Task: estimate the r²SCAN+rVV10 result for TiRuS$_{2}$I$_{2}$ (space group No. 44).
Answer: formation energy -0.88 eV/atom

Task: estimate the r²SCAN with spin-orbit coupling in second variation result for Rb$_{2}$NaCrF$_{6}$ (space group No. 225).
Answer: orbital moment of the most magnetic atom in r2SCAN -0.025 μB